Relaxed structures from a DFT study of Si on Al's site next to a vacancy of N in AlN (P63mc)

They can include metastable forms, forms that only their symmetry keeps from distorting, and reference structures, such as a clean host or a free molecule. Many lattices were held, and may come from another functional. Learned potentials proposed many of the starting structures, and made any amorphous part.

A supercell with the defect (35 Al, 35 N and 1 Si atoms, charge -1, net moment 1 μB), relaxed in r2SCAN:
71
Lattice="-7.7678 -2.6908 -4.9789 7.7678 2.6908 -4.9789 4.6607 -8.0725 4.9789" pbc="T T T"
N -1.544 -0.853 -8.054
N 1.533 -0.889 -8.031
Al -0.03 -1.806 -7.46
N 1.569 -4.474 -5.569
N 4.66 -4.488 -5.565
N 0.028 -1.785 -5.553
N 3.195 -1.754 -5.616
N 4.667 0.803 -5.618
N -1.513 -4.509 -5.528
N -3.102 -1.706 -5.475
Al -3.115 -3.585 -5.121
Al 1.554 -6.272 -4.971
Al 4.659 -6.28 -4.965
Al 0.006 -3.59 -4.985
Al 3.125 -3.57 -4.97
Al -1.527 -0.875 -4.953
Al 1.603 -0.9 -4.973
Al 6.202 1.767 -4.965
Si 4.725 -0.932 -4.942
N -3.111 -3.59 -3.163
N -4.671 -6.304 -3.059
N -1.547 -6.316 -3.085
N 1.545 -6.283 -3.072
N 4.664 -6.255 -3.066
N 7.753 -6.258 -3.055
N 0.008 -3.581 -3.086
N 3.076 -3.613 -3.079
N 6.202 -3.534 -3.086
N -1.519 -0.892 -3.059
N 1.631 -0.92 -3.071
N 7.724 -0.903 -3.087
Al -4.646 -4.477 -2.557
Al -1.567 -4.486 -2.59
Al -3.101 -1.815 -2.559
Al -3.106 -7.19 -2.482
Al 0.012 -7.21 -2.488
Al 3.11 -7.156 -2.48
Al 6.206 -7.168 -2.473
Al 1.538 -4.489 -2.482
Al 7.746 -4.452 -2.482
Al 4.658 -4.441 -2.488
Al 0.042 -1.797 -2.486
Al 9.28 -1.793 -2.487
Al 5.954 -1.635 -2.511
Al 3.234 -1.807 -2.414
Al 4.741 0.793 -2.412
N -1.594 -4.465 -0.691
N -1.552 -9.869 -0.574
N -0.02 -7.159 -0.587
N 3.117 -7.156 -0.576
N 6.224 -7.177 -0.573
N 1.523 -4.499 -0.581
N 4.655 -4.485 -0.581
N 7.783 -4.511 -0.581
N 10.868 -4.497 -0.578
N -0.013 -1.795 -0.59
N 3.033 -1.835 -0.501
Al -0.011 -8.944 0.029
Al -1.572 -6.252 0.004
Al 1.545 -6.285 0.01
Al 4.674 -6.274 0.013
Al 7.797 -6.316 0.006
Al -0.032 -3.585 0.005
Al 3.083 -3.61 0.025
Al 6.222 -3.595 -0.008
Al 1.528 -0.903 0.032
N 1.556 -6.284 1.91
N 4.685 -6.298 1.916
N 7.828 -6.335 1.908
Al 3.114 -7.178 2.505
Al 6.258 -7.203 2.502

A supercell with the defect (35 Al, 35 N and 1 Si atoms, charge -1, net moment 1 μB), relaxed in HSE06:
71
Lattice="-7.7678 -2.6908 -4.9789 7.7678 2.6908 -4.9789 4.6607 -8.0725 4.9789" pbc="T T T"
N -1.543 -0.852 -8.054
N 1.533 -0.888 -8.031
Al -0.029 -1.806 -7.46
N 1.57 -4.473 -5.569
N 4.66 -4.489 -5.564
N 0.03 -1.785 -5.553
N 3.198 -1.753 -5.618
N 4.667 0.799 -5.619
N -1.516 -4.508 -5.525
N -3.103 -1.709 -5.472
Al -3.114 -3.585 -5.107
Al 1.554 -6.272 -4.972
Al 4.658 -6.28 -4.965
Al 0.006 -3.59 -4.986
Al 3.126 -3.568 -4.97
Al -1.527 -0.875 -4.953
Al 1.605 -0.9 -4.973
Si 4.725 -0.932 -4.95
Al 6.201 1.765 -4.965
N -3.111 -3.59 -3.159
N -4.67 -6.304 -3.06
N -1.547 -6.318 -3.085
N 1.544 -6.283 -3.072
N 4.665 -6.254 -3.066
N 7.752 -6.257 -3.055
N 0.009 -3.581 -3.087
N 3.076 -3.613 -3.079
N 6.2 -3.53 -3.085
N -1.518 -0.892 -3.059
N 1.633 -0.92 -3.071
N 7.722 -0.903 -3.086
Al -4.647 -4.478 -2.557
Al -1.566 -4.487 -2.592
Al -3.101 -1.814 -2.559
Al -3.106 -7.19 -2.482
Al 0.012 -7.211 -2.488
Al 3.11 -7.155 -2.48
Al 6.206 -7.167 -2.473
Al 1.537 -4.49 -2.482
Al 7.744 -4.451 -2.483
Al 4.658 -4.44 -2.489
Al 0.042 -1.797 -2.487
Al 9.28 -1.792 -2.488
Al 5.953 -1.632 -2.509
Al 3.232 -1.81 -2.413
Al 4.745 0.795 -2.41
N -1.596 -4.463 -0.695
N -1.553 -9.869 -0.574
N -0.021 -7.159 -0.586
N 3.117 -7.156 -0.576
N 6.224 -7.177 -0.572
N 1.522 -4.499 -0.58
N 4.654 -4.485 -0.581
N 7.783 -4.512 -0.58
N 10.867 -4.498 -0.577
N -0.012 -1.795 -0.59
N 3.035 -1.833 -0.499
Al -0.012 -8.944 0.029
Al 1.544 -6.285 0.01
Al 4.673 -6.274 0.013
Al 7.798 -6.317 0.005
Al -1.574 -6.249 0.004
Al -0.035 -3.585 0.005
Al 3.082 -3.61 0.024
Al 6.222 -3.595 -0.008
Al 1.527 -0.902 0.032
N 1.556 -6.283 1.91
N 4.685 -6.299 1.917
N 7.831 -6.338 1.909
Al 3.114 -7.178 2.505
Al 6.259 -7.204 2.502

A supercell with the defect (35 Al, 35 N and 1 Si atoms, charge -1, net moment 1 μB), relaxed in PBEsol:
71
Lattice="-7.7678 -2.6908 -4.9789 7.7678 2.6908 -4.9789 4.6607 -8.0725 4.9789" pbc="T T T"
N -1.546 -0.855 -8.052
N 1.532 -0.888 -8.032
Al -0.029 -1.805 -7.461
N 1.573 -4.472 -5.567
N 4.66 -4.489 -5.563
N 0.029 -1.785 -5.553
N 3.195 -1.751 -5.622
N 4.663 0.8 -5.621
N -1.514 -4.509 -5.528
N -3.103 -1.712 -5.479
Al -3.114 -3.585 -5.107
Al 1.554 -6.271 -4.971
Al 4.657 -6.282 -4.966
Al 0.008 -3.589 -4.985
Al 3.127 -3.563 -4.969
Al -1.527 -0.876 -4.955
Al 1.605 -0.9 -4.976
Al 6.197 1.761 -4.965
Si 4.72 -0.93 -4.93
N -3.111 -3.59 -3.163
N -4.67 -6.304 -3.06
N -1.546 -6.319 -3.083
N 1.544 -6.282 -3.071
N 4.664 -6.252 -3.066
N 7.751 -6.256 -3.056
N 0.008 -3.581 -3.085
N 3.078 -3.608 -3.076
N 6.2 -3.522 -3.081
N -1.518 -0.894 -3.06
N 1.633 -0.921 -3.073
N 7.722 -0.906 -3.082
Al -4.647 -4.477 -2.559
Al -1.567 -4.488 -2.589
Al -3.102 -1.814 -2.56
Al -3.106 -7.191 -2.481
Al 0.013 -7.214 -2.487
Al 3.109 -7.156 -2.48
Al 6.205 -7.167 -2.473
Al 1.537 -4.489 -2.48
Al 7.745 -4.45 -2.483
Al 4.658 -4.441 -2.488
Al 0.044 -1.796 -2.487
Al 9.283 -1.793 -2.487
Al 5.971 -1.636 -2.504
Al 3.239 -1.799 -2.424
Al 4.744 0.78 -2.421
N -1.599 -4.462 -0.689
N -1.553 -9.87 -0.575
N -0.022 -7.158 -0.585
N 3.116 -7.156 -0.576
N 6.223 -7.176 -0.573
N 1.52 -4.498 -0.579
N 4.654 -4.484 -0.581
N 7.783 -4.512 -0.58
N 10.866 -4.5 -0.575
N -0.013 -1.795 -0.59
N 3.039 -1.832 -0.506
Al -0.012 -8.945 0.026
Al 1.544 -6.286 0.01
Al 4.673 -6.274 0.014
Al 7.798 -6.317 0.003
Al -1.576 -6.247 0.004
Al -0.038 -3.585 0.006
Al 3.082 -3.61 0.022
Al 6.223 -3.598 -0.007
Al 1.527 -0.903 0.029
N 1.557 -6.283 1.911
N 4.685 -6.3 1.918
N 7.834 -6.342 1.908
Al 3.114 -7.18 2.505
Al 6.259 -7.204 2.5

A supercell with the defect (35 Al, 35 N and 1 Si atoms, charge -1, net moment 1 μB), relaxed in RPBE:
71
Lattice="-7.7678 -2.6908 -4.9789 7.7678 2.6908 -4.9789 4.6607 -8.0725 4.9789" pbc="T T T"
N -1.548 -0.857 -8.051
N 1.532 -0.889 -8.03
Al -0.031 -1.807 -7.461
N 1.572 -4.471 -5.567
N 4.659 -4.489 -5.563
N 0.031 -1.784 -5.552
N 3.198 -1.75 -5.616
N 4.665 0.798 -5.616
N -1.514 -4.509 -5.534
N -3.103 -1.711 -5.479
Al -3.114 -3.585 -5.114
Al 1.554 -6.271 -4.971
Al 4.657 -6.281 -4.965
Al 0.007 -3.589 -4.987
Al 3.127 -3.563 -4.968
Al -1.527 -0.876 -4.956
Al 1.606 -0.899 -4.975
Al 6.198 1.761 -4.964
Si 4.725 -0.933 -4.923
N -3.111 -3.59 -3.164
N -4.671 -6.303 -3.059
N -1.546 -6.318 -3.084
N 1.544 -6.282 -3.071
N 4.663 -6.253 -3.065
N 7.753 -6.257 -3.054
N 0.008 -3.581 -3.086
N 3.077 -3.606 -3.076
N 6.201 -3.525 -3.082
N -1.517 -0.894 -3.058
N 1.637 -0.92 -3.073
N 7.718 -0.906 -3.083
Al -4.646 -4.477 -2.557
Al -1.567 -4.487 -2.591
Al -3.101 -1.815 -2.559
Al -3.107 -7.19 -2.482
Al 0.013 -7.214 -2.488
Al 3.108 -7.157 -2.48
Al 6.205 -7.167 -2.473
Al 1.538 -4.487 -2.48
Al 7.745 -4.45 -2.482
Al 4.658 -4.439 -2.489
Al 0.046 -1.796 -2.488
Al 9.28 -1.792 -2.488
Al 5.953 -1.632 -2.517
Al 3.248 -1.795 -2.426
Al 4.74 0.774 -2.423
N -1.597 -4.463 -0.69
N -1.553 -9.869 -0.574
N -0.022 -7.158 -0.586
N 3.116 -7.156 -0.575
N 6.223 -7.176 -0.572
N 1.521 -4.498 -0.578
N 4.654 -4.484 -0.581
N 7.784 -4.512 -0.579
N 10.866 -4.501 -0.575
N -0.012 -1.794 -0.59
N 3.037 -1.831 -0.506
Al -0.012 -8.945 0.027
Al 1.544 -6.286 0.01
Al 4.673 -6.274 0.014
Al 7.798 -6.317 0.004
Al -1.576 -6.248 0.005
Al -0.037 -3.585 0.006
Al 3.082 -3.609 0.021
Al 6.222 -3.596 -0.009
Al 1.528 -0.902 0.03
N 1.556 -6.283 1.912
N 4.685 -6.3 1.918
N 7.833 -6.341 1.908
Al 3.114 -7.179 2.505
Al 6.259 -7.204 2.501
